Computed values

amorphous HfO2 on monolayer WS2, O atom (bonded to 3 Hf at 2.11 to 2.18 Å; 2.3 Å from the defect's centre; 6.3 Å into the amorphous HfO2 from the other interface) at an O vacancy (charge +2; 6.2 Å into the amorphous HfO2 from the interface) in a stack by PBEsol ΔSCF on HSE06+D3(BJ) geometries (remark: atoms' shifts narrowly missed their lab check; one small model of the interface; includes a wider rearrangement of the stack) → core-level O 1s binding-energy shift (relative to the same atom without the defect) -0.43 eV, initial-state part of the O 1s shift (relative to the same atom without the defect) -0.24 eV, final-state (screening) part of the O 1s shift (relative to the same atom without the defect) -0.19 eV
isolated B adatom on Ag(100) by GGA-PBEsol (remark: not checked against measurements) → adsorption energy from the free atom (negative if bound) -4.854 eV
amorphous In-Ga-O with In:Ga = 1:1, O atom (bonded to 1 In and 2 Ga; 3.00 Å from the defect) at an O vacancy with one H 4.3 Å away (charge -1; as H on metal; the missing O was bonded to 1 In and 2 Ga; the metals nearest to the vacant site are Ga at 1.6 Å, Ga at 1.7 Å, In at 1.8 Å, Ga at 2.7 Å and Ga at 4.2 Å) by r²SCAN (remark: such values missed their lab check; a learned potential made the glass; metals trap two of the electrons, and in HSE06 such forms are almost never as stable as charge +1) → quadrupole coupling C_Q of ¹⁷O 4.69 MHz, field-gradient asymmetry η 0.55
SiO2 on (001)-oriented Si, Si dangling bond (backed by three Si, a model of the Pb1 centre) with Al in place of the Si (charge 0; 0.8 Å into the Si from the interface; nearest its centre are Al at 0.0 Å, Si at 2.4 Å and Si at 2.4 Å) in a stack by PBEsol on HSE06 geometries (remark: atoms' shifts narrowly missed their lab check; one small model of the interface) → initial-state Si 2p binding-energy shift caused by the defect (mean over 2 atoms 2.4 Å from the defect's centre) -0.27 eV, initial-state Si 2p binding-energy shift caused by the defect (one atom 2.5 Å from the defect's centre) -0.19 eV, initial-state Si 2p binding-energy shift caused by the defect (one atom 3.3 Å from the defect's centre) 0.12 eV, initial-state O 1s binding-energy shift caused by the defect (mean over 2 atoms 3.4 Å from the defect's centre) -0.01 eV, initial-state Si 2p binding-energy shift caused by the defect (one atom 3.4 Å from the defect's centre) 0.12 eV, initial-state O 1s binding-energy shift caused by the defect (mean over 2 atoms 3.6 Å from the defect's centre, the lower in value of 2 sorts there) 0.03 eV
a-InGaZnO (In:Ga:Zn = 2:1:3), Zn atom (bonded to 4 O; 2.55 Å from the defect) at interstitial H (charge -1; as a hydroxyl; nearest metals Zn at 2.5 Å, In at 2.5 Å, Zn at 2.5 Å, Zn at 2.6 Å and In at 2.7 Å) by r²SCAN (remark: such values missed their lab check; a learned potential made the glass; it may ionize in a larger cell; metals trap two of the electrons, and in HSE06 such forms are almost never as stable as charge +1) → quadrupole coupling C_Q of ⁶⁷Zn 16.1 MHz, field-gradient asymmetry η 0.35
Pt(cyclo-CCHCHCHCH)* → Pt* + cyclo-CCHCHCHCH* on Pt(111) by harmonic transition-state theory on optB88-vdW//rev-vdW-DF2 (remark: the same calculation in rev-vdW-DF2 missed its lab check on barriers; an adsorbate's ring lies on the surface, and has nearly left its metal; the saddle has no imaginary mode on a rigid slab) → log10 of the forward rate constant in s⁻¹ (200 °C) 3.5, log10 of the forward rate constant in s⁻¹ (300 °C) 5.2, log10 of the forward rate constant in s⁻¹ (400 °C) 6.4
Pca2₁ ZrO2 with Al on 6.25% and Ta on 6.25% of the cation sites, (001) film at 0% biaxial strain, one quasi-random Zr28Al2Ta2O64 cell, uniform polarization reversal with the polar and spacer layers swapping roles by r²SCAN (remark: not checked against measurements) → energy of the reversed state relative to the start, with the dopants left in place 8.5 meV per formula unit, spontaneous polarization (half the charge switched along c) 43.2 μC/cm²
B1 PbSe, As in an interstitial position (As_i), in the growth that favours it most, with chemical potentials relative to the elements of 0 eV for As by r²SCAN+rVV10 with HSE06 band edges (remark: a lower state may be missing; not checked against measurements) → formation energy with Fermi level at valence band top (charge +3) 1.97 eV, formation energy with Fermi level at valence band top (charge +2) 2.18 eV, formation energy with Fermi level at valence band top (charge +1) 2.25 eV, formation energy with Fermi level at valence band top (charge 0) 2.71 eV, formation energy with Fermi level at valence band top (charge -1) 3.06 eV, formation energy with Fermi level in mid gap 2.61 eV
reaction Ni(Me-amd)2* → Ni(Me-amd)* + Me-amd* on Ni(111), Me-amd: N,N'-dimethylacetamidinate by harmonic transition-state theory on RPBE//rev-vdW-DF2 (remark: the barrier may be too low, as DFT didn't follow the whole path; the reactant is unbound in this method, so this means little) → log10 of the forward rate constant in s⁻¹ (200 °C) 12.1, log10 of the forward rate constant in s⁻¹ (300 °C) 12.7, log10 of the forward rate constant in s⁻¹ (400 °C) 13.1
MgO, Pb dopant on a Mg site (Pb_Mg), net spin 0 μB at charge +2 and 1 μB at charge +1 by HISS (remark: such values missed their lab check) → relaxation energy (charge +2, from the geometry of charge +1) 1.55 eV, Huang Rhys factor (charge +2, from the geometry of charge +1) 18, effective phonon energy (charge +2, along the +2/+1 configuration coordinate) 83 meV, relaxation energy (charge +1, from the geometry of charge +2) 1.66 eV, Huang Rhys factor (charge +1, from the geometry of charge +2) 20, effective phonon energy (charge +1, along the +2/+1 configuration coordinate) 82 meV
amorphous InGaZnO4 surface carrying 6.9 × 10¹⁴ OH/cm², band of the O-H stretch of hydrogen-bonded OH bonded to Ga and In (one mode per cell) at the reacting site before the step O-H* + O-SiH2(NHtBu)* → (O)2SiH2* + tBuNH2 (earlier: SiH2(NHtBu)2 binds at O-H and loses NHtBu as tBuNH2), 1.2 nm² cell by r²SCAN+rVV10 (remark: not checked against measurements; one small patch, and a learned potential made the glass) → infrared intensity (per cell, field normal to the surface) 180 km/mol
(100)-oriented Si0.5Ge0.5 in the 2×1 dimer reconstruction with one chemisorbed H at every dimer atom, C atom (in C12H15Ru; bonded to H, 2 C and Ru; one of 7 alike) of reacted (benzene)(1,3-cyclohexadiene)ruthenium (turned into C12H15Ru (with H from the slab, on Si)), coverage 0.82 per nm² by PBEsol ΔSCF on r²SCAN+rVV10 geometries (remark: not checked against measurements; one random arrangement of the alloy; other products may be lower) → core-level C 1s binding-energy shift (relative to C bonded to H, 2 C and Ru in gaseous Ru(C6H6)(chd), a weighted mean over 10 such atoms) -0.56 eV
clean Si(111)(2×2), adatom–rest-atom model, surface Si atom (bonded to 4 Si; 1.9 Å below the adsorbate-free surface's top heavy atom; one of 2 alike) beside reacted InMe3 (split into CH3In (on Si) and 2 × CH3 (on Si)), coverage 0.65 per nm² by r²SCAN+rVV10 (remark: the real surface's full reconstruction is left out; other products may be lower) → shortest bond length Si-Si 2.35 Å, longest bond length Si-Si 2.40 Å
AlN(11-20), otherwise clean, reaction H2O(g) + H* → OH* + H2(g) (exchange with a surface group; the molecule's H atom bonds to the surface group's H atom, and the rest of the molecule stays on the surface) at a surface Al atom, 1.07 nm² cell by HSE06-D3(BJ)//r²SCAN+rVV10 (remark: not checked against measurements; a lower path may exist; the saddle may be that of another motion) → activation barrier (from the adsorbed state) 1.46 eV, transition-state energy (relative to the separated reactants) -0.60 eV, reverse barrier (from the adsorbed products) 0.19 eV, overall barrier (largest rise from any state to a later one, desorption included) 1.57 eV
reaction Al(acac)Cl2* → AlCl2* + acac* on Al/Cu-terminated η2-CuAl(001) (axes b < c < a), acac: acetylacetonate by optB88-vdW//rev-vdW-DF2 (remark: this method puts whole depositions too far uphill) → reaction energy (each species adsorbed separately) 0.99 eV
Pt2Al3 (P-3m1), unsupported (10-10) film with a thickness of 0.8 nm, made, 7 atomic layers, both faces Al-terminated, 300 K, current along [0001] by PBEsol + non-self-consistent spin-orbit coupling on rescaled r²SCAN geometries (remark: not checked against measurements) → ballistic conductance per width (Fermi level shifted by -0.2 eV) 2.49 G₀/nm, ballistic conductance per width (Fermi level shifted by -0.1 eV) 2.39 G₀/nm, ballistic conductance per width (Fermi level shifted by +0.1 eV) 2.40 G₀/nm, ballistic conductance per width (Fermi level shifted by +0.2 eV) 2.74 G₀/nm
HfZrO4 (Pc), N on O's site, on the O site with 2 Hf + 1 Zr neighbours at a mean 2.11 Å, net spin 1 μB at charge 0 and 0 μB at charge -1, in a metastable form at charge -1 by r²SCAN (remark: one charge is never the lowest (negative U); the host also self-traps holes; such energies were too low in their lab check) → vertical emission energy if radiative (hole capture at charge -1) 0.45 eV, vertical photoionization energy (hole release from charge 0) 2.68 eV
initially clean W(110) after adsorption of 1.2 I atoms per nm², reaction 1/2 I2(g) → I(surface), 0.85 nm² cell by r²SCAN+rVV10 (remark: this method missed its lab check) → mean reaction energy (from zero up to this coverage) -2.75 eV
carbon substituted for oxygen near the interface of amorphous Al2O3 with the (001) face of bixbyite In2O3, 2.5 Å into the bixbyite In2O3 from interface 1 by HISS (remark: one site in one model; shallow levels aren't counted; the defect moves or rebonds away from this site; includes a wider rearrangement of the stack) → stable charge with the Fermi level at the VBM of bixbyite In2O3 6 e, stable charge with the Fermi level at the CBM of bixbyite In2O3 2 e
product complex of the gas-phase abstraction MoO2(acac)2 + OH → MoO2(CH3C(O)CHC(CH2)O)(acac) + H2O, doublet; acac: acetylacetonate by ωB97X-D3(BJ) → entropy at 298 K and 1 bar relative to the separated reactants -120.7 J/(mol K), total Hirshfeld charge on the first reactant's atoms 0.17 e, net spin population on the first reactant's atoms 1.00
a-InGaZnO (In:Ga:Zn = 1:4:1), O atom (bonded to 3 Ga; 3.66 Å from the defect) at interstitial H (charge +1; as a hydroxyl; nearest metals Ga at 2.4 Å, Ga at 2.4 Å, Ga at 2.8 Å, Zn at 2.9 Å and Ga at 3.0 Å) by LAK on r²SCAN geometries (remark: such values missed their lab check; a learned potential made the glass) → quadrupole coupling C_Q of ¹⁷O 4.80 MHz
bixbyite Y2O3, defect pair of a N dopant on an O site and a Si dopant on an Y site (N_O–Si_Y), charge +2, on the Y site with 6 O at 2.25 to 2.33 Å by r²SCAN → Bader charge of Y (one atom 3.0 Å from the defect's centre) 2.19 e, Bader charge of Y (one atom 3.2 Å from the defect's centre) 2.17 e, Bader charge of O (one atom 3.4 Å from the defect's centre) -1.47 e, Bader charge of O (one atom 3.5 Å from the defect's centre) -1.47 e, Bader charge of O (one atom 3.6 Å from the defect's centre) -1.47 e, Bader charge of Y (one atom 3.7 Å from the defect's centre) 2.21 e
4H-SiC (P63mc) with Cd on 6.25% of the C sites (3.0×10²¹ cm⁻³), periodic array of neutral dopants, site beside 4 Si (hexagonal), at the undoped r2SCAN lattice, site symmetry 3m, no spin-orbit coupling by r²SCAN (remark: not checked against measurements; the structure may be peculiar to so small a cell; another form is close in energy, and other methods may prefer it) → calculated mean energy of the lowest impurity band in the gap (above the valence band edge) 0.76 eV, calculated bottom of the lowest impurity band in the gap (above the valence band edge) 0.32 eV, calculated top of the lowest impurity band in the gap (above the valence band edge) 1.04 eV, filling of the lowest impurity band in the gap 100 %, share on Cd of the lowest impurity band in the gap 20 %, share on Cd's neighbors of the lowest impurity band in the gap 30 %
bare Cu2O(111), C atom (bonded to H and 2 C, and to Cu of the surface) of intact adsorbed hexafluoroacetylacetone (enol), coverage 0.81 per nm² by HSE06 ΔSCF on r²SCAN+rVV10 geometries (remark: not checked against measurements; another termination may be more stable; the surface is metastable, as it has a lower form; includes a rearrangement of the slab; at best metastable, as a reacted form is lower) → core-level C 1s binding-energy shift (relative to C bonded to H and 2 C in gaseous Hhfac) -2.18 eV
Hf (P63/mmc), C–vacancy complex, C next to 6 Hf, including the vacancy's formation, C taken from CH4 with release of H2 by RPBE on rescaled r²SCAN geometries (remark: not checked against measurements; a site further from the vacancy may bind it more) → solution energy (without zero-point energy) 1.87 eV, solution energy (with zero-point energy from r2SCAN) 1.33 eV
bare In0.5Ga0.5As(110) slab, etch step ClF3(g) → ClF (near the surface, with no covalent bond to it) + F (on 1 As) + F (on 1 In) (ClF3 breaking its Cl-F bond), 1.46 nm² cell by r²SCAN+rVV10 (remark: not checked against measurements; a lower product lies off this path; the alloy is an ordered stand-in) → reaction energy (from the separated reactants to the product) -4.24 eV
FeF3 in its bulk form (R-3c), etch reaction FeF3(s) + 2 Hhfac(g) → FeF(hfac)2(g) + 2 HF(g) by RPBE//r²SCAN+rVV10 (remark: only r2SCAN+rVV10 has a lab check's verdict) → overall reaction energy per atom removed 0.67 eV
reaction TaH3Cp2(g) + 2 SiH4(g) → TaSi2(s) + 2 CpH(g) + 9/2 H2(g) by optB88-vdW//rev-vdW-DF2 (remark: this method missed its lab check, putting depositions too far uphill) → electronic reaction energy -0.27 eV, reaction free energy with each gas at 1 bar (200 °C) -2.40 eV, reaction free energy with each gas at 1 bar (300 °C) -2.83 eV, reaction free energy with each gas at 1 bar (400 °C) -3.27 eV
β-Si3N4 (0001) surface without adsorbates, C atom (in C6H17N2Si; bonded to 3 H and Si) of reacted SiMe2(NMe2)2 (split into C6H17N2Si (on N and Si) and H (on N)), coverage 0.67 per nm² by PBEsol ΔSCF on r²SCAN+rVV10 geometries (remark: its lab check passed, but had no case like this; the surface is metastable, as it has a lower form; other products may be lower) → core-level C 1s binding energy (from the vacuum level of the adsorbate-free surface, calibrated to one measured line) 290.02 eV
vapor-phase ligand metathesis of RhCl3 with GeH4 giving RhHCl2 and GeH3Cl by transition-state theory with Eckart tunneling on CCSD(T)//ωB97X-D3(BJ) (remark: not checked against measurements; in ωB97M-V at 300 °C it's limited by collisions, so only an upper bound; a ground state's spin is unsure; needs a change of spin, so may be far slower; another path, which needs no crossing of spins, may set the rate; overstated, as the saddle lies below the reactants; its basis overbinds saddles with such heavy atoms, so the barrier is probably too low) → log10 of the rate constant in cm³ molecule⁻¹ s⁻¹ (100 °C, triplet path, high-pressure limit) -9.5, log10 of the rate constant in cm³ molecule⁻¹ s⁻¹ (200 °C, triplet path, high-pressure limit) -9.5, log10 of the rate constant in cm³ molecule⁻¹ s⁻¹ (300 °C, triplet path, high-pressure limit) -9.5, log10 of the rate constant in cm³ molecule⁻¹ s⁻¹ (400 °C, triplet path, high-pressure limit) -9.6
amorphous In-Zn-O with In:Zn = 2:1, O atom (neighbours Zn at 1.92 Å (which has 3 O), In at 2.06 Å (6 O), In at 2.09 Å (4 O); 2.63 Å from the defect) at an O vacancy (charge +2; the missing O was bonded to 3 In; nearest metals In at 2.4 Å, In at 2.5 Å, Zn at 2.8 Å, In at 3.2 Å and In at 3.4 Å) by HSE06 on r²SCAN geometries (remark: such values missed their lab check; a learned potential made the glass; the sign means little, as η is near 1) → quadrupole coupling C_Q of ¹⁷O 6.26 MHz, field-gradient asymmetry η 0.96
Ga2O3 in the amorphous state, O atom (bonded to 3 Ga; 3.02 Å from the defect) at interstitial H (charge +1; as a hydroxyl; nearest metals Ga at 2.5 Å, Ga at 2.5 Å, Ga at 2.8 Å, Ga at 2.9 Å and Ga at 3.2 Å) by r²SCAN (remark: such values missed their lab check; a learned potential made the glass; includes a lasting rearrangement of the glass) → quadrupole coupling C_Q of ¹⁷O 5.87 MHz, field-gradient asymmetry η 0.36